According to DFT-r2SCAN, hexagonal ZrAuAl (P6$_3$/mmc) has a volume per atom of 18.4 A^3/atom.